| crystal | space group | system | theory | remark | result |
|---|---|---|---|---|---|
| willemite-II trisilicon tetranitride | I-43d, no. 220 | +1% biaxial strain in the (001) plane | r²SCAN | doubtful | hole effective mass m_h* harmonically averaged over directions 1.333 m0 |
| MgCdY6Sn4 | P4/mmm | - | MACE-MPA-0 (machine-learned potential) | - | ΔE_f -0.52 eV per atom |